We ran EAM (force field) on the (010) surface of Ta4W3 [Cm] (4.8 Å film) and found that its surface energy σ is 2.59 J m⁻².